DFT results

antiperovskite Cr₃SnN by HSE06 → calculated band gap 0.00 eV
Cr₄BC [P4/mbm] by SG4 → calculated band gap 0.00 eV
C₇H₁₀O₅ [P2₁], at 0.5 GPa by rVV10 → calculated band gap 4.23 eV
alpha-NiMoO4 [C2/m], +1.6% biaxial strain in the (001) plane by HISS → calculated band gap 4.93 eV; vs experimental value: unstrained NiMoO4 (C2/m): band gap 2.2 eV
Y₂NbVO₈ [I-4m2], biaxially strained by +0.5% in the (110) plane by HSE06 → calculated band gap 5.01 eV
YScSe2O6F2 [Pm], +0.8% biaxial strain in the (010) plane by HSE06 → calculated band gap 5.27 eV
Cd₂HgZnSe₄ [Ima2] by HSE06 → calculated band gap 1.13 eV
C2H2N2S [Pnma], at 2 GPa by HSE06+D3(BJ) → calculated band gap 3.15 eV
Hf₄C₂TeSe [P-6m2] by PBEsol → calculated band gap 0.00 eV
corundum-type Ti₂O₃ [R-3c], uniaxial ε_[1-100] = +3%, ε⊥ = 0 by r²SCAN → calculated band gap 0.00 eV; vs experimental value: unstrained Ti2O3 (corundum, R-3c): band gap 0.2 eV (approximate, semiconducting phase below 390 K)
InGa2TeSe2 [P3m1], at 0.5 GPa by r²SCAN → calculated band gap 0.58 eV
PtC₂O₄ [P2₁/c] by CAM-B3LYP → calculated band gap 5.91 eV
NaCd2InSe4 [I-42m], on the lattice of AgCd2InSe4 by GW (G₀W₀@PBE) → calculated band gap 2.13 eV
TaZn [P4/nmm] by PBEsol → calculated band gap 0.00 eV
HfSnPtTe₆ [P3m1], at 3 GPa by r²SCAN+D3(BJ) → calculated band gap 0.00 eV
SnMo2S4Te2 [Cm] by MS-PBEl → calculated band gap 0.00 eV
BeCu₂SiS₄ [Aem2] by PBEsol → calculated band gap 1.44 eV
Pd₄InSn₂Sb [I4/mmm], in the Au₄InSn₂Sb lattice by HSE06 → calculated band gap 0.00 eV
C₂H₂N₂O [Pnma], at 1 GPa by evGW0@r²SCAN → calculated band gap 7.67 eV
CrPt₄Ni₃ [I4/mmm], -3.6% axial strain in the [001] direction by TM → calculated band gap 0.00 eV
LiAgIn₂Se₄ [Fmm2] by HSE06 → calculated band gap 1.54 eV
alpha-TeO₂ by LDA → calculated band gap 2.87 eV; vs experimental value: optical gap 3.75 eV (α)
V₂Cu₃Ni₃ [Pmmm], +2.4% axial strain in the [010] direction by PBEsol+DMFT → calculated band gap 0.00 eV
FeNiSe2 [Pnnm] by r²SCAN+SOC (remark: doubtful) → calculated band gap 0.00 eV